Q: What does PBEsol give for a (11-20)-oriented surface of wurtzite AlAs (10.0 Å film)?
A: The electron affinity (EA) is 3.98 eV.
When AlAs (F-43m) is measured, the electron affinity is 3.5 eV (approximate value).

Q: What does PBE+D3(BJ) give for a sheet of GaAlO3 [R3m] (1 layer) (remark: doubtful)?
A: The electron affinity (EA) is 6.88 eV.